Calculations on SiC (P63/mmc, hexagonal) with LDA (remark: doubtful: it includes the strain energy of another functional's geometry) yield an energy difference ΔE with respect to the P3m1 phase of 789.0 meV/atom.